Within r²SCAN, Al4GaP5 (Imm2) is found to have a fixed-lattice dE_VBM/dT at 300 K of 0.20 meV/K, a shift of the valence band top due to zero-point vibrations in a fixed cell of 53 meV and a fixed-lattice ΔE_VBM(300 K) of 92 meV.

Within r²SCAN, monoclinic aluminium niobate (C2/m) is found to have a conduction band edge slope dE_c/dT at 300 K with fixed lattice parameters of -0.17 meV/K, a ZPR_c at fixed lattice constants of -285 meV and an electron–phonon renormalisation of the conduction band minimum at 300 K with fixed lattice parameters of -309 meV.

WSc6O12 (R-3) was studied in r²SCAN, where its conduction band edge slope dE_c/dT at 300 K with fixed lattice parameters equals -0.35 meV/K, its ZPR_c at fixed lattice constants equals -504 meV and its electron–phonon renormalisation of the conduction band minimum at 300 K with fixed lattice parameters equals -561 meV.

Within r²SCAN, SnCuYS3 (P21/m) is found to have a fixed-lattice dE_VBM/dT at 300 K of 0.18 meV/K, a shift of the valence band top due to zero-point vibrations in a fixed cell of 51 meV and a fixed-lattice ΔE_VBM(300 K) of 85 meV.

Within r²SCAN, hafnium trisulfide (P21/m) is found to have a fixed-lattice dE_VBM/dT at 300 K of 0.25 meV/K, a shift of the valence band top due to zero-point vibrations in a fixed cell of 56 meV and a fixed-lattice ΔE_VBM(300 K) of 104 meV.

MoCa3O6 (R-3) was studied in r²SCAN, where its fixed-lattice dE_VBM/dT at 300 K equals 0.45 meV/K, its shift of the valence band top due to zero-point vibrations in a fixed cell equals 373 meV and its fixed-lattice ΔE_VBM(300 K) equals 449 meV.

Hf3ZrO8 (I-42m) was studied in r²SCAN, where its fixed-lattice dE_VBM/dT at 300 K equals 0.43 meV/K, its shift of the valence band top due to zero-point vibrations in a fixed cell equals 250 meV and its fixed-lattice ΔE_VBM(300 K) equals 325 meV.

sulvanite Cu3NbTe4 (P-43m) was studied in r²SCAN, where its conduction band edge slope dE_c/dT at 300 K with fixed lattice parameters equals -0.14 meV/K, its ZPR_c at fixed lattice constants equals -13 meV and its electron–phonon renormalisation of the conduction band minimum at 300 K with fixed lattice parameters equals -46 meV.

Zn4Te3Se (P-43m) was studied in r²SCAN, where its fixed-lattice dE_VBM/dT at 300 K equals 0.14 meV/K, its shift of the valence band top due to zero-point vibrations in a fixed cell equals 24 meV and its fixed-lattice ΔE_VBM(300 K) equals 55 meV.

Within r²SCAN, cadmium sulphate (Cmcm) is found to have a conduction band edge slope dE_c/dT at 300 K with fixed lattice parameters of -0.46 meV/K, a ZPR_c at fixed lattice constants of -192 meV and an electron–phonon renormalisation of the conduction band minimum at 300 K with fixed lattice parameters of -286 meV.

Within r²SCAN, chalcopyrite silver aluminium telluride is found to have a conduction band edge slope dE_c/dT at 300 K with fixed lattice parameters of -0.22 meV/K, a ZPR_c at fixed lattice constants of -23 meV and an electron–phonon renormalisation of the conduction band minimum at 300 K with fixed lattice parameters of -77 meV.

olivine-type Mg2SiSe4 was studied in r²SCAN, where its fixed-lattice dE_VBM/dT at 300 K equals 0.31 meV/K, its shift of the valence band top due to zero-point vibrations in a fixed cell equals 78 meV and its fixed-lattice ΔE_VBM(300 K) equals 139 meV.